| Crystal | Space group | Functional | Remark | Result |
|---|---|---|---|---|
| GeSe/ZrS₃ heterobilayer | - | r2SCAN+rVV10 | unreliable, as it has next to no gap | binding energy 17.6 meV/Å²; spacing 3.35 Å; interface dipole 0.0448 eV |
| bilayer GaSnTe | - | r2SCAN+rVV10 | - | normal stiffness 34.7 GPa/nm; shear stiffness 10.6 GPa/nm; gap between the layers' outermost nuclei 3.43 Å |
| I4/mmm ZrAl3(001) on Pmmn Cu3Sn(001) | - | r2SCAN+rVV10 | - | work of separation 2.37 J/m²; shortest distance across 2.65 Å; contact potential -0.386 eV |
| cubic ScPt(110)/cubic SrS(100) | - | r2SCAN+rVV10 | this method failed a lab check: work of separation | work of separation 0.813 J/m² |
| Ba₂Bi₂O₅ | P2₁/c, monoclinic | r²SCAN | - | strain at the best simple match to Ge(001) 8.2 % |
| Zr6Cu16Al7 | Fm-3m | r²SCAN | - | formation energy -0.39 eV per atom |
| a-Al₀.₅B₀.₅O₀.₃₃N₀.₇₈ on top of GaN | - | r²SCAN | a learned potential made the glass | insulator density 2.51 g/cm³; insulator's optical permittivity 3.42 |
| interface between Zr₃Bi and a-Al₂O₃ | - | r2SCAN with HSE06 band edges | a learned potential made the glass; doubtful | hole barrier 4.77 eV |
| CoInTc | I4mm, tetragonal | r²SCAN | - | formation energy 0.20 eV per atom |
| F-43m GaAs(110) on Fm-3m ThO2(110) | - | r2SCAN+rVV10 | - | work of separation 1.26 J/m²; shortest distance across 1.95 Å; interface dipole 2.92 eV |
| InAl3Sb4 | P-43m | HSE | - | least vertical distance from the electrons' band to the next, near its edge, in HSE06, up to 5 eV 0.22 eV |
| hexagonal ZnO(0001)B/hexagonal MoSe₂(0001), lattice match 2 | - | r2SCAN+rVV10 | - | work of separation 0.646 J/m²; shortest distance across 2.75 Å |